First-principles data

argutite (germania), C_{O} center, -1 charge state with 1 unpaired e⁻
functional: hybrid DFT (HSE06)
C-Ge bond length (3 nearest Ge atoms): 1.88 Å
force constant k of the C–Ge stretch (3 nearest Ge atoms): 17.8 eV/Å²